Computed values

## NbSe2, sheet, +3.6% biaxial strain in its plane
PBE results
lowest q = 0 optical phonon frequency ν_opt (minus sign if imaginary): 112.1 1/cm